First-principles data

Calculations on the 4H polytype of SiC (P6₃mc) with nitrogen substituted for 6.25% of its silicon atoms (3.0×10²¹ dopants per cm³) (periodic array of neutral dopants, site beside 4 C (quasi-cubic), at the undoped r2SCAN lattice, site symmetry m, no spin-orbit coupling) with TASK on r2SCAN geometries (remark: not checked against measurements; another form is close in energy, and other methods may prefer it; the valence band edge is ill-defined) yield a shift on doping of the lowest level into which the valence band edge splits (minority spin) of -0.343 eV, a spectral weight of the lowest level into which the valence band edge splits (minority spin) of 14 %, a shift on doping of the second-lowest level into which the valence band edge splits (minority spin) of -0.147 eV, a spectral weight of the second-lowest level into which the valence band edge splits (minority spin) of 9 %, a shift on doping of the third-lowest level into which the valence band edge splits (minority spin) of 0.026 eV and a spectral weight of the third-lowest level into which the valence band edge splits (minority spin) of 46 %. With LAK on r2SCAN geometries, we obtain for rhombohedral InGaZnO₄ (R3m) with H substituting for 6.25% of the O (3.1×10²¹ dopants per cm³) (crystal with Ga and Zn in separate layers, periodic array of neutral dopants, site beside 1 Ga and 3 Zn, at the undoped r2SCAN lattice, no spin-orbit coupling) (remark: not checked against measurements) a shift on doping of the lowest level into which the valence band edge splits of -0.306 eV, a spectral weight of the lowest level into which the valence band edge splits of 57 %, a shift on doping of the second-lowest level into which the valence band edge splits of 5.810 eV and a spectral weight of the second-lowest level into which the valence band edge splits of 8 %. With DFT (r2SCAN), we obtain for GaN (P63mc) with Te on 2.08% of the N sites (9.2×10²⁰ cm⁻³) (periodic array of neutral dopants, at the undoped r2SCAN lattice, no spin-orbit coupling) (remark: not checked against measurements) a shift on doping of the lowest level into which the valence band edge splits of -0.354 eV, a spectral weight of the lowest level into which the valence band edge splits of 13 %, a shift on doping of the second-lowest level into which the valence band edge splits of 0.087 eV and a spectral weight of the second-lowest level into which the valence band edge splits of 81 %. With TASK on r2SCAN geometries, we obtain for SnO₂:Si (P42/mnm, 6.25% of the Sn sublattice, [Si] = 1.7×10²¹ cm⁻³) (periodic array of neutral dopants, at the undoped r2SCAN lattice, no spin-orbit coupling) (remark: not checked against measurements) a shift on doping of the lowest level into which the valence band edge splits of -0.339 eV, a spectral weight of the lowest level into which the valence band edge splits of 9 %, a shift on doping of the second-lowest level into which the valence band edge splits of 0.212 eV and a spectral weight of the second-lowest level into which the valence band edge splits of 86 %. With LAK on r2SCAN geometries, we obtain for ZnO (space group P63mc) with 1.39% In occupancy of the Zn sites (5.9×10²⁰ In atoms per cm³) (periodic array of neutral dopants, at the undoped r2SCAN lattice, no spin-orbit coupling) (remark: not checked against measurements) a shift on doping of the lowest level into which the valence band edge splits of -0.251 eV, a spectral weight of the lowest level into which the valence band edge splits of 9 %, a shift on doping of the second-lowest level into which the valence band edge splits of 0.010 eV and a spectral weight of the second-lowest level into which the valence band edge splits of 88 %. Calculations on the 4H polytype of SiC (P6₃mc) with tellurium substituted for 6.25% of its carbon atoms (3.0×10²¹ dopants per cm³) (periodic array of neutral dopants, site beside 4 Si (hexagonal), at the undoped r2SCAN lattice, site symmetry 3m, no spin-orbit coupling) with LAK on r2SCAN geometries (remark: not checked against measurements; another form is close in energy, and other methods may prefer it; the valence band edge is ill-defined) yield a shift on doping of the lowest level into which the valence band edge splits of -0.432 eV, a spectral weight of the lowest level into which the valence band edge splits of 58 %, a shift on doping of the second-lowest level into which the valence band edge splits of 1.164 eV and a spectral weight of the second-lowest level into which the valence band edge splits of 34 %. Calculations on ZnO (space group P63mc) with 1.39% F occupancy of the O sites (5.9×10²⁰ F atoms per cm³) (periodic array of neutral dopants, at the undoped r2SCAN lattice, no spin-orbit coupling) with LAK on r2SCAN geometries (remark: not checked against measurements) yield a shift on doping of the lowest level into which the valence band edge splits of -0.258 eV, a spectral weight of the lowest level into which the valence band edge splits of 10 %, a shift on doping of the second-lowest level into which the valence band edge splits of 0.010 eV and a spectral weight of the second-lowest level into which the valence band edge splits of 87 %. Calculations on GaN (P63mc) with Te on 1.39% of the N sites (6.1×10²⁰ cm⁻³) (periodic array of neutral dopants, at the undoped r2SCAN lattice, no spin-orbit coupling) with DFT (r2SCAN) (remark: not checked against measurements) yield a shift on doping of the lowest level into which the valence band edge splits of -0.161 eV, a spectral weight of the lowest level into which the valence band edge splits of 12 %, a shift on doping of the second-lowest level into which the valence band edge splits of 0.059 eV and a spectral weight of the second-lowest level into which the valence band edge splits of 82 %. With HSE06 on r2SCAN geometries, we obtain for 3C-SiC (F-43m) with Sn on 6.25% of the C sites (3.0×10²¹ cm⁻³) (periodic array of neutral dopants, at the undoped r2SCAN lattice, no spin-orbit coupling) (remark: not checked against measurements; the valence band edge is ill-defined) a shift on doping of the lowest level into which the valence band edge splits of -0.642 eV, a spectral weight of the lowest level into which the valence band edge splits of 58 %, a shift on doping of the second-lowest level into which the valence band edge splits of 1.255 eV and a spectral weight of the second-lowest level into which the valence band edge splits of 35 %. Calculations on the 4H polytype of SiC (P6₃mc) with gallium substituted for 2.08% of its carbon atoms (1.0×10²¹ dopants per cm³) (periodic array of neutral dopants, site beside 4 Si (hexagonal), at the undoped r2SCAN lattice, site symmetry 3m, no spin-orbit coupling) with TASK on r2SCAN geometries (remark: not checked against measurements; another form is close in energy, and other methods may prefer it; the valence band edge is ill-defined) yield a shift on doping of the lowest level into which the valence band edge splits (majority spin) of -0.223 eV, a spectral weight of the lowest level into which the valence band edge splits (majority spin) of 67 %, a shift on doping of the second-lowest level into which the valence band edge splits (majority spin) of 0.850 eV and a spectral weight of the second-lowest level into which the valence band edge splits (majority spin) of 27 %. Calculations on 2H-WS2 (P63/mmc) with V on 12.5% of the W sites (2.3×10²¹ cm⁻³) (bulk layered crystal, periodic array of neutral dopants, at the undoped r2SCAN+rVV10 lattice, no spin-orbit coupling) with HSE06 on r2SCAN+rVV10 geometries (remark: not checked against measurements) yield a shift on doping of the lowest level into which the valence band edge splits (minority spin) of -0.734 eV, a spectral weight of the lowest level into which the valence band edge splits (minority spin) of 21 %, a shift on doping of the second-lowest level into which the valence band edge splits (minority spin) of 0.761 eV and a spectral weight of the second-lowest level into which the valence band edge splits (minority spin) of 78 %. Calculations on the F-43m InP host with silicon incorporated at 1.56% of the phosphorus lattice positions (3.1×10²⁰ cm⁻³) (periodic array of neutral dopants, at the undoped r2SCAN+rVV10 lattice, no spin-orbit coupling) with LAK on r2SCAN geometries (remark: not checked against measurements) yield a shift on doping of the lowest level into which the valence band edge splits of -0.246 eV, a spectral weight of the lowest level into which the valence band edge splits of 20 %, a shift on doping of the second-lowest level into which the valence band edge splits of 0.115 eV and a spectral weight of the second-lowest level into which the valence band edge splits of 79 %. With DFT (r2SCAN), we obtain for the 4H polytype of SiC (P6₃mc) with boron substituted for 2.08% of its carbon atoms (1.0×10²¹ dopants per cm³) (periodic array of neutral dopants, site beside 4 Si (quasi-cubic), at the undoped r2SCAN lattice, site symmetry 3m, no spin-orbit coupling) (remark: not checked against measurements; another form is close in energy, and other methods may prefer it) a shift on doping of the lowest level into which the valence band edge splits of -0.356 eV, a spectral weight of the lowest level into which the valence band edge splits of 20 %, a shift on doping of the second-lowest level into which the valence band edge splits of 0.208 eV and a spectral weight of the second-lowest level into which the valence band edge splits of 77 %. With r2SCAN on r2SCAN+rVV10 geometries, we obtain for 2H-MoSe2 (P63/mmc) with P on 6.25% of the Se sites (2.0×10²¹ cm⁻³) (bulk layered crystal, periodic array of neutral dopants, at the undoped r2SCAN+rVV10 lattice, no spin-orbit coupling) (remark: not checked against measurements; its carriers are neither clearly free nor bound; the valence band edge is ill-defined) a shift on doping of the lowest level into which the valence band edge splits of -0.478 eV, a spectral weight of the lowest level into which the valence band edge splits of 26 %, a shift on doping of the second-lowest level into which the valence band edge splits of 0.377 eV and a spectral weight of the second-lowest level into which the valence band edge splits of 70 %. With TASK on r2SCAN geometries, we obtain for GaN (P63mc) with Te on 2.78% of the N sites (1.2×10²¹ cm⁻³) (periodic array of neutral dopants, at the undoped r2SCAN lattice, no spin-orbit coupling) (remark: not checked against measurements; the valence band edge is ill-defined) a shift on doping of the lowest level into which the valence band edge splits of -0.246 eV, a spectral weight of the lowest level into which the valence band edge splits of 44 %, a shift on doping of the second-lowest level into which the valence band edge splits of 0.291 eV and a spectral weight of the second-lowest level into which the valence band edge splits of 50 %. With HSE06 on r2SCAN geometries, we obtain for the 4H polytype of SiC (P6₃mc) with tellurium substituted for 2.08% of its carbon atoms (1.0×10²¹ dopants per cm³) (periodic array of neutral dopants, site beside 4 Si (hexagonal), at the undoped r2SCAN lattice, site symmetry m, no spin-orbit coupling) (remark: not checked against measurements; another form is close in energy, and other methods may prefer it) a shift on doping of the lowest level into which the valence band edge splits of -0.411 eV, a spectral weight of the lowest level into which the valence band edge splits of 13 %, a shift on doping of the second-lowest level into which the valence band edge splits of 0.055 eV, a spectral weight of the second-lowest level into which the valence band edge splits of 45 %, a shift on doping of the third-lowest level into which the valence band edge splits of 0.207 eV and a spectral weight of the third-lowest level into which the valence band edge splits of 32 %. With HSE06 on r2SCAN geometries, we obtain for 4H-SiC (P63mc) with Ga on 2.78% of the Si sites (1.3×10²¹ cm⁻³) (periodic array of neutral dopants, site beside 4 C (hexagonal), at the undoped r2SCAN lattice, site symmetry 3m, no spin-orbit coupling) (remark: not checked against measurements; another form is close in energy, and other methods may prefer it) a shift on doping of the lowest level into which the valence band edge splits of -0.360 eV, a spectral weight of the lowest level into which the valence band edge splits of 19 %, a shift on doping of the second-lowest level into which the valence band edge splits of 0.239 eV and a spectral weight of the second-lowest level into which the valence band edge splits of 79 %. Calculations on rhombohedral InGaZnO₄ (R3m) with Sc substituting for 25% of the Zn (3.1×10²¹ dopants per cm³) (crystal with Ga and Zn in separate layers, periodic array of neutral dopants, at the undoped r2SCAN lattice, no spin-orbit coupling) with LAK on r2SCAN geometries (remark: not checked against measurements; the valence band edge is ill-defined) yield a shift on doping of the lowest level into which the valence band edge splits of -0.928 eV, a spectral weight of the lowest level into which the valence band edge splits of 17 %, a shift on doping of the second-lowest level into which the valence band edge splits of -0.456 eV, a spectral weight of the second-lowest level into which the valence band edge splits of 46 %, a shift on doping of the third-lowest level into which the valence band edge splits of 5.838 eV and a spectral weight of the third-lowest level into which the valence band edge splits of 9 %. Calculations on the 4H polytype of SiC (P6₃mc) with phosphorus substituted for 6.25% of its carbon atoms (3.0×10²¹ dopants per cm³) (periodic array of neutral dopants, site beside 4 Si (hexagonal), at the undoped r2SCAN lattice, site symmetry 3m, no spin-orbit coupling) with LAK on r2SCAN geometries (remark: not checked against measurements; another form is close in energy, and other methods may prefer it; its carriers are neither clearly free nor bound) yield a shift on doping of the lowest level into which the valence band edge splits of -0.427 eV, a spectral weight of the lowest level into which the valence band edge splits of 31 %, a shift on doping of the second-lowest level into which the valence band edge splits of 0.327 eV and a spectral weight of the second-lowest level into which the valence band edge splits of 64 %. With TASK on r2SCAN+rVV10 geometries, we obtain for P-substituted 2H-MoTe₂ (P63/mmc, 6.25% of the Te sublattice, 1.6×10²¹ dopants/cm³) (bulk layered crystal, periodic array of neutral dopants, at the undoped r2SCAN+rVV10 lattice, no spin-orbit coupling) (remark: not checked against measurements; its carriers are neither clearly free nor bound; the valence band edge is ill-defined) a shift on doping of the lowest level into which the valence band edge splits of -0.339 eV, a spectral weight of the lowest level into which the valence band edge splits of 47 %, a shift on doping of the second-lowest level into which the valence band edge splits of 0.649 eV and a spectral weight of the second-lowest level into which the valence band edge splits of 46 %. With LAK on r2SCAN geometries, we obtain for the 4H polytype of SiC (P6₃mc) with boron substituted for 6.25% of its carbon atoms (3.0×10²¹ dopants per cm³) (periodic array of neutral dopants, site beside 4 Si (quasi-cubic), at the undoped r2SCAN lattice, site symmetry 3m, no spin-orbit coupling) (remark: not checked against measurements; another form is close in energy, and other methods may prefer it; its carriers are neither clearly free nor bound; the valence band edge is ill-defined) a shift on doping of the lowest level into which the valence band edge splits (minority spin) of -0.225 eV, a spectral weight of the lowest level into which the valence band edge splits (minority spin) of 51 %, a shift on doping of the second-lowest level into which the valence band edge splits (minority spin) of 0.911 eV and a spectral weight of the second-lowest level into which the valence band edge splits (minority spin) of 43 %. With HSE06 on r2SCAN+rVV10 geometries, we obtain for vanadium-doped 2H-MoS₂ (P63/mmc) at a doping concentration of 2.3×10²¹ cm⁻³ (12.5% of Mo sites) (bulk layered crystal, periodic array of neutral dopants, at the undoped r2SCAN+rVV10 lattice, no spin-orbit coupling) (remark: not checked against measurements) a shift on doping of the lowest level into which the valence band edge splits of -0.808 eV, a spectral weight of the lowest level into which the valence band edge splits of 10 %, a shift on doping of the second-lowest level into which the valence band edge splits of 0.365 eV and a spectral weight of the second-lowest level into which the valence band edge splits of 90 %. With DFT (r2SCAN), we obtain for SiGe (F-43m) with In on 1.56% of the Ge sites (3.7×10²⁰ cm⁻³) (ordered alloy, periodic array of neutral dopants, at the undoped r2SCAN lattice, no spin-orbit coupling) (remark: not checked against measurements) a shift on doping of the lowest level into which the valence band edge splits of -0.490 eV, a spectral weight of the lowest level into which the valence band edge splits of 10 %, a shift on doping of the second-lowest level into which the valence band edge splits of 0.106 eV and a spectral weight of the second-lowest level into which the valence band edge splits of 89 %. With TASK on r2SCAN geometries, we obtain for substitutional Ge_(1−x)Tl_x (Fd-3m, x = 3.12%, [Tl] = 1.4×10²¹ cm⁻³) (periodic array of neutral dopants, at the undoped r2SCAN lattice, no spin-orbit coupling, conduction band edge taken at L) (remark: not checked against measurements) a shift on doping of the lowest level into which the valence band edge splits of -1.110 eV, a spectral weight of the lowest level into which the valence band edge splits of 9 %, a shift on doping of the second-lowest level into which the valence band edge splits of 0.295 eV and a spectral weight of the second-lowest level into which the valence band edge splits of 88 %. Calculations on Ga-substituted 3C-SiC (F-43m, 1.56% of the C sublattice, dopant concentration 7.6×10²⁰ cm⁻³) (periodic array of neutral dopants, at the undoped r2SCAN lattice, no spin-orbit coupling) with TASK on r2SCAN geometries (remark: not checked against measurements) yield a shift on doping of the lowest level into which the valence band edge splits (majority spin) of -0.127 eV, a spectral weight of the lowest level into which the valence band edge splits (majority spin) of 83 %, a shift on doping of the second-lowest level into which the valence band edge splits (majority spin) of 1.096 eV and a spectral weight of the second-lowest level into which the valence band edge splits (majority spin) of 14 %. Calculations on hexagonal ZnO (P63mc) with S substituting for 6.25% of the O atoms (2.6×10²¹ cm⁻³) (periodic array of neutral dopants, at the undoped r2SCAN lattice, no spin-orbit coupling) with HSE06 on r2SCAN geometries (remark: not checked against measurements; the valence band edge is ill-defined) yield a shift on doping of the lowest level into which the valence band edge splits of -0.136 eV, a spectral weight of the lowest level into which the valence band edge splits of 48 %, a shift on doping of the second-lowest level into which the valence band edge splits of 0.514 eV and a spectral weight of the second-lowest level into which the valence band edge splits of 40 %. With DFT (r2SCAN), we obtain for Fd-3m Ge_(1−x)In_x with x = 1.85% (8.1×10²⁰ substitutional In atoms per cm³) (periodic array of neutral dopants, at the undoped r2SCAN lattice, no spin-orbit coupling, conduction band edge taken at L) (remark: not checked against measurements) a shift on doping of the lowest level into which the valence band edge splits of -0.706 eV, a spectral weight of the lowest level into which the valence band edge splits of 9 %, a shift on doping of the second-lowest level into which the valence band edge splits of 0.174 eV and a spectral weight of the second-lowest level into which the valence band edge splits of 89 %. With TASK on r2SCAN geometries, we obtain for cubic SiC (3C, F-43m) with 6.25% of the silicon atoms replaced by gallium (3.0×10²¹ cm⁻³) (periodic array of neutral dopants, at the undoped r2SCAN lattice, no spin-orbit coupling) (remark: not checked against measurements) a shift on doping of the lowest level into which the valence band edge splits of -0.796 eV, a spectral weight of the lowest level into which the valence band edge splits of 10 %, a shift on doping of the second-lowest level into which the valence band edge splits of 0.198 eV and a spectral weight of the second-lowest level into which the valence band edge splits of 87 %.